Formula; Method; Base-10 logarithm of the forward reaction rate constant in s⁻¹ at 200 °C; Base-10 logarithm of the forward reaction rate constant in s⁻¹ at 300 °C; Base-10 logarithm of the forward reaction rate constant in s⁻¹ at 400 °C; log10(k_rev/s⁻¹) at 300 °C, per site at unit coverages
CCHCC* → CHC* + C2* on Ir(211); harmonic transition-state theory on RPBE//rev-vdW-DF2; 4.3; 6.0; 7.1; -2.2